First-principles data

a 2-atom Mo cluster on bare β-Si3N4(0001), lowest form found, unreacted with the surface by HSE06+D3(BJ)//r2SCAN+rVV10 (remark: the same calculation in r2SCAN+rVV10 missed its lab check; an atom lies within the surface; the intact adatom is only metastable; the surface is metastable, as it has a lower form) → energy gain per atom on clustering of isolated adatoms (positive if clustering is favourable) -0.06 eV, adatom detachment energy (one atom, final state an isolated adatom) -0.11 eV
adsorbed tin cluster of 5 atoms on clean TiC(100), most stable configuration found, no reaction with the surface by r2SCAN+rVV10 (remark: this method missed its lab check; a larger cell may hold a lower, longer shape) → energy gain per atom on clustering of isolated adatoms (positive if clustering is favourable) 0.97 eV, adatom detachment energy (one atom, final state an isolated adatom) 0.84 eV, energy released per atom on forming the adsorbed cluster from free gas-phase atoms (positive if exothermic) 3.84 eV, energy to split into supported clusters of 3 and 2 atoms 0.95 eV
In_4 on Si(111):CH3, one CH3 per outermost Si atom, most stable configuration found, no reaction with the surface by HSE06+D3(BJ)//r2SCAN+rVV10 (remark: the same calculation in r2SCAN+rVV10 missed its lab check) → energy gain per atom on clustering of isolated adatoms (positive if clustering is favourable) 1.05 eV, energy released per atom on forming the adsorbed cluster from free gas-phase atoms (positive if exothermic) 1.43 eV, energy to split into supported clusters of 2 and 2 atoms 1.74 eV
a 5-atom W cluster on bare hexagonal La2O3(0001), lowest form found, unreacted with the surface by r2SCAN+rVV10 (remark: this method missed its lab check) → energy gain per atom on clustering of isolated adatoms (positive if clustering is favourable) 2.96 eV, adatom detachment energy (one atom, final state an isolated adatom) 3.87 eV, E_form per atom (vs. bulk metal) 3.21 eV, energy released per atom on forming the adsorbed cluster from free gas-phase atoms (positive if exothermic) 5.14 eV, energy to split into supported clusters of 3 and 2 atoms 4.56 eV
a 6-atom Co cluster on bare GaN(10-10), lowest form found, unreacted with the surface by r2SCAN+rVV10 (remark: this method missed its lab check; the intact adatom is only metastable; the flat form isn't level) → energy gain per atom on clustering of isolated adatoms (positive if clustering is favourable) 0.76 eV, adatom detachment energy (one atom, final state an isolated adatom) 0.89 eV
In_3 cluster on uncovered β-Mo2N(001), most stable configuration found, no reaction with the surface by r2SCAN+rVV10 (remark: this method missed its lab check; the slab's magnetism may be an artefact) → energy gain per atom on clustering of isolated adatoms (positive if clustering is favourable) 0.13 eV, adatom detachment energy (one atom, final state an isolated adatom) 0.38 eV, energy released per atom on forming the adsorbed cluster from free gas-phase atoms (positive if exothermic) 3.27 eV
5-atom Mg cluster on the Pt(111) surface, most stable configuration found, no reaction with the surface by r2SCAN+rVV10 (remark: this method missed its lab check; the program warned about an electronic state) → energy gain per atom on clustering of isolated adatoms (positive if clustering is favourable) -0.27 eV, adatom detachment energy (one atom, final state an isolated adatom) -0.41 eV, E_form per atom (vs. bulk metal) -1.42 eV, energy released per atom on forming the adsorbed cluster from free gas-phase atoms (positive if exothermic) 3.23 eV, energy to split into supported clusters of 3 and 2 atoms -0.55 eV
Mg_3 cluster on the clean NiSi(010) surface, Pnma setting with b as the shortest lattice parameter, most stable configuration found, no reaction with the surface by r2SCAN+rVV10 (remark: this method missed its lab check; the thin slab distorts; the surface is metastable, as it has a lower form) → energy gain per atom on clustering of isolated adatoms (positive if clustering is favourable) -0.02 eV, adatom detachment energy (one atom, final state an isolated adatom) -0.02 eV, E_form per atom (vs. bulk metal) -0.85 eV, energy released per atom on forming the adsorbed cluster from free gas-phase atoms (positive if exothermic) 2.67 eV